| compound | space group | case | method | remark | result |
|---|---|---|---|---|---|
| amorphous HfO2/amorphous SiO2 heterostructure | - | Hf atom (bonded to 6 O at 1.95 to 2.42 Å; bonded to the added O; 1.0 Å into the amorphous HfO2 from the interface) at interstitial O (charge +1; spin moment 1 μB; 0.6 Å into the amorphous HfO2 from the interface) in a stack | HSE06 ΔSCF | atoms' shifts narrowly missed their lab check; one small model of the interface; the mean of any spin-split line; a lower structure may be missing; the frozen core made Hf's shifts 21% too large in test molecules | change in the same atom's Hf 4f binding energy on introducing the defect 0.52 eV |
| amorphous HfO2 on amorphous In2O3 | - | Hf atom (bonded to 6 O at 1.96 to 2.33 Å; 2.3 Å from the defect's centre; 0.6 Å into the amorphous HfO2 from the interface) at an O vacancy (charge 0; 1.3 Å into the amorphous In2O3 from the interface) in a stack | HSE06 ΔSCF | atoms' shifts narrowly missed their lab check; one small model of the interface; the frozen core made Hf's shifts 21% too large in test molecules | change in the same atom's Hf 4f binding energy on introducing the defect -0.15 eV |
| monoclinic hafnia | - | S_O–Al_Hf, charge -1, on the O site with 4 Hf at 2.14 to 2.25 Å, atom: Hf with 6 O at 2.02 to 2.25 Å and 1 S at 2.48 Å, 2.5 Å from the defect | r2SCAN ΔSCF | such values missed their lab check, which had only other elements; the frozen core may make Hf's shifts 10 to 20% too large | Hf 4f BE shift vs. pristine crystal -0.61 eV; initial-state term of ΔE_B(Hf 4f) (defective minus perfect crystal) -0.49 eV; screening contribution to the Hf 4f binding-energy shift with respect to the pristine crystal -0.12 eV |
| amorphous HfO2/amorphous InGaZn4O7 heterostructure | - | Hf atom (bonded to 5 O at 2.03 to 2.22 Å and 1 N at 2.34 Å; bonded to the added N; 0.4 Å into the amorphous HfO2 from the interface) at an O vacancy with added N (charge +1; 0.2 Å into the amorphous HfO2 from the interface) in a stack | HSE06 ΔSCF | atoms' shifts narrowly missed their lab check; one small model of the interface; the frozen core made Hf's shifts 21% too large in test molecules | Hf 4f XPS peak shift toward higher binding energy from the average position inside the amorphous HfO2 before the defect is introduced 0.19 eV |
| amorphous HfO2/amorphous InGaZnO4 heterostructure | - | Hf atom (bonded to 7 O at 1.93 to 2.40 Å; bonded to the added O; 3.9 Å into the amorphous HfO2 from the interface) at interstitial O (charge +1; spin moment 1 μB; 4.2 Å into the amorphous HfO2 from the interface) in a stack | r2SCAN ΔSCF on HSE06 geometries | atoms' shifts narrowly missed their lab check; one small model of the interface; the mean of any spin-split line; includes a wider rearrangement of the stack; atoms move off their sites; the frozen core made Hf's shifts 21% too large in test molecules | Hf 4f XPS peak shift toward higher binding energy from the average position inside the amorphous HfO2 before the defect is introduced -0.01 eV |
| orthorhombic Hf0.5Zr0.5O2(100) on amorphous SiO2 | - | Hf atom (bonded to 6 O at 1.94 to 2.56 Å; 2.5 Å from the defect's centre; 1.3 Å into the orthorhombic Hf0.5Zr0.5O2 from the interface) at an O vacancy (charge 0; 3.0 Å into the orthorhombic Hf0.5Zr0.5O2 from the interface) in a stack | HSE06 ΔSCF | atoms' shifts narrowly missed their lab check; one small model of the interface; the alloy is an ordered stand-in; the frozen core made Hf's shifts 21% too large in test molecules | ΔBE Hf 4f vs. the mean reference line in pristine orthorhombic Hf0.5Zr0.5O2 -0.77 eV |
| HfO2 on (001)-oriented Si | - | Hf atom (bonded to 5 O at 1.99 to 2.29 Å and 1 Si at 3.15 Å; 3.2 Å from the defect's centre; 2.3 Å into the amorphous HfO2 from the interface) at a Si dangling bond (backed by three Si) (charge -1; 0.3 Å into the Si from the interface) in a stack | HSE06 ΔSCF | atoms' shifts narrowly missed their lab check; one small model of the interface; the frozen core made Hf's shifts 21% too large in test molecules | Hf 4f XPS peak shift toward higher binding energy from the average position inside the amorphous HfO2 before the defect is introduced -0.09 eV |
| HfO2/SiO2/Si(110) | - | Hf atom (bonded to 6 O at 1.86 to 2.57 Å; 2.5 Å from the defect's centre; 2.2 Å into the amorphous HfO2 from the SiO2/HfO2 interface nearest the channel's lower face) at interstitial H (charge +1; 1.2 Å into the amorphous HfO2 from the SiO2/HfO2 interface nearest the channel's lower face) in a stack | HSE06 ΔSCF | atoms' shifts narrowly missed their lab check; one small model of the interface; without the defect, a final state kept from drawing electrons into an empty level; a final state kept from drawing electrons into an empty level; the frozen core made Hf's shifts 21% too large in test molecules | change in the same atom's Hf 4f binding energy on introducing the defect 0.48 eV |
| TiN(111)/m-HfO2(001)/TiN(111) stack | - | Hf atom (bonded to 4 O at 2.02 to 2.22 Å and 1 Ti at 3.09 Å; 1.8 Å from the defect's centre; 2.5 Å into the monoclinic HfO2(001) from the electrode's outer plane) at an O vacancy (0.9 Å outside the electrode's outer plane) in a stack | PBEsol ΔSCF on r2SCAN geometries | atoms' shifts narrowly missed their lab check; one small model of the interface; without the defect, a final state screened by an electron from the metal, up to 1 eV under the poorly screened one; the frozen core made Hf's shifts 21% too large in test molecules | change in the same atom's Hf 4f binding energy on introducing the defect 0.08 eV; Hf 4f initial-state shift referenced to the same atom without the defect 0.21 eV; Hf 4f ΔBE, final-state part (with defect minus without, same atom) -0.13 eV |
| amorphous HfO2 between Ti3AlC(001) electrodes | - | Hf atom (bonded to 6 O at 2.00 to 2.30 Å; bonded to the added O; 2.7 Å into the amorphous HfO2 from the electrode's outer plane) at interstitial O (1.8 Å into the amorphous HfO2 from the electrode's outer plane) in a stack | PBEsol ΔSCF on r2SCAN geometries | atoms' shifts narrowly missed their lab check; one small model of the interface; the stack's own moments are left out; without the defect, a final state screened by an electron from the metal, up to 1 eV under the poorly screened one; a final state screened by an electron from the metal, up to 1 eV under the poorly screened one; the frozen core made Hf's shifts 21% too large in test molecules | change in the same atom's Hf 4f binding energy on introducing the defect 0.38 eV; Hf 4f initial-state shift referenced to the same atom without the defect 0.06 eV; Hf 4f ΔBE, final-state part (with defect minus without, same atom) 0.32 eV |
| m-HfO2(010) between Pt(111) electrodes | - | Hf atom (bonded to 5 O at 1.99 to 2.25 Å, 1 F at 2.11 Å and 1 Pt at 3.20 Å; bonded to the added F; 3.0 Å into the monoclinic HfO2(010) from the electrode's outer plane) at F on O's site (2.4 Å into the monoclinic HfO2(010) from the electrode's outer plane) in a stack | r2SCAN ΔSCF | atoms' shifts narrowly missed their lab check; one small model of the interface; the frozen core made Hf's shifts 21% too large in test molecules | change in the same atom's Hf 4f binding energy on introducing the defect 0.37 eV |
| TiN(111)–Hf0.5Zr0.5O2–TiN(111) sandwich structure with Hf0.5Zr0.5O2 in the orthorhombic phase | - | Hf atom (bonded to 5 O at 2.05 to 2.42 Å and 1 Ti at 3.03 Å; 3.8 Å from the defect's centre; 2.7 Å into the orthorhombic Hf0.5Zr0.5O2 from the electrode's outer plane that the polarization points away from) at F on O's site (1.4 Å outside the electrode's outer plane that the polarization points away from) in a stack | r2SCAN ΔSCF | atoms' shifts narrowly missed their lab check; one small model of the interface; atoms move off their sites; the stack's own moments are left out; without the defect, a final state screened by an electron from the metal, up to 1 eV under the poorly screened one; a final state screened by an electron from the metal, up to 1 eV under the poorly screened one; the frozen core made Hf's shifts 21% too large in test molecules | change in the same atom's Hf 4f binding energy on introducing the defect -0.26 eV |
| ordered Hf0.5Zr0.5O2 | #7 | O_i–Ta_Hf, polar orthorhombic phase, Hf and Zr in alternate (001) planes, charge -1, atom: Hf with 8 O at 2.05 to 2.36 Å, 4.2 Å from the defect | HSE06 ΔSCF on r2SCAN geometries | such values missed their lab check, which had only other elements; the frozen core may make Hf's shifts 10 to 20% too large | Hf 4f BE shift vs. pristine crystal -0.09 eV |
| alpha-Al2O3 | R-3c | Hf on Al's site next to Hf on Al's site, charge -2, atom: Hf with 6 O at 2.02 to 2.29 Å, part of the defect | r2SCAN ΔSCF | such values missed their lab check, which had only other elements; the frozen core may make Hf's shifts 10 to 20% too large; less sure, as charge may have moved towards the hole | ΔE_B(Hf 4f) relative to Hf_Al (q = +1) -4.94 eV; final-state component of the Hf 4f CLS (vs. Hf_Al with q = +1) -0.80 eV |